Computed values

Q: What does r2SCAN give for the (211) surface of ye'elimite (Ca4Al6O12(SO4)) (space group I-43m)?
A: The surface energy is 1.26 J/m2.

Task: estimate the r2SCAN result for the (110) surface plane of V3S (space group I-42m, no. 121).
Answer: surface energy 1.75 J/m2

Q: What does r2SCAN give for Mn4N3 (space group P4/mmm)?
A: The magnetisation μ0M in r2SCAN is 0.08 T.

Task: estimate the r2SCAN result for Pt5Ni6 (space group P1, no. 1).
Answer: shear modulus 87 GPa and Young's modulus 230 GPa